Computed values

Crystal, Symmetry, Method, D(E) averaged from about 0.4 eV below to about 0.4 eV above EF [states/eV per atom]
Ag3Br2Cl3, Cm, TM, 0.413